First-principles data

compound; symmetry; system; method; remark; result; expt.
Pb2SSe; -; ultrathin sheet; LDA (VWN); doubtful; mean electron mass 0.13 m_e; -
wurtzite AlSb; P63mc; -; GW (G₀W₀@PBE); -; computed band gap 1.57 eV; AlSb (F-43m): band gap 1.63 eV (300 K, bulk)
SnGeO4; Cmmm; -; DFT-PBEsol; -; longest distance from Ge to its first shell of neighbours 1.945 Å; -
tetragonal PbTiO3; P4mm; -; DFT-PBEsol; without LO-TO splitting; top optical phonon 653 cm-1; highest zone-centre phonon 794 cm⁻¹ (tetragonal, single crystal, A1(LO3) mode, Raman)
anatase-type SnO2; -; -; DFT-r2SCAN; -; computed smallest direct gap 2.544 eV; SnO2 (rutile, P42/mnm): band gap 3.7 eV
Ta3NbRu4; I4/mmm; under uniaxial strain of +1.2% in the [001] direction; DFT-PBE; -; "density of states within about 0.2 eV of the Fermi level 0.862 states/eV per atom; uniaxial stress, positive in tension 2.431 GPa"; -
Mn6FeNi7; P4/mmm; -; DFT-PBE; -; net moment 2.14 μB/atom; -
Ba3SnTa2O9; P-3m1; -; DFT-PBEsol; -; hole mass (harmonic mean over directions) 0.500 m_e; -
Mg2ZnSe2S; Cmc2_1; -; DFT-PBEsol; -; energy of formation -1.09 eV/atom; -
CaMn2Si2O8; P1; -; DFT-r2SCAN; -; net moment 0.61 μB/atom; -
Nb2Re2Se7Te; Pm; (001) in-plane biaxial strain of +3%; PBE+D3(BJ); -; "lattice constant a 6.158 Å; lattice constant b 3.392 Å; lattice constant c 12.41 Å; density 7.935 g/cm³; mean distance to the nearest neighbour 2.574 Å; shortest distance from Se to its first shell of neighbours 2.475 Å"; -
RbN2; I4/mmm; (100) in-plane biaxial strain of +1.5%; DFT-r2SCAN; -; lowest optical phonon at the zone centre (negative if imaginary) 170.7 cm⁻¹; -